Computed values

| Formula | Symmetry | System | Theory | Theoretical band gap [eV] |
|---|---|---|---|---|
| B6P2AsSb3 | No. 156 | -2.4% (10-10) biaxial strain, out-of-plane dimension fixed | r2SCAN+rVV10 | 0.0 |
| Sn2Mg3Te5 | No. 12 | - | TASK | 1.1 |